Simulation summary

1. CdMgTe2 (space group R3m): PBE average electron effective mass 0.11 m₀
2. cubic BaCl2 (space group Fm-3m): PBEsol+D3 average electron effective mass 0.38 m₀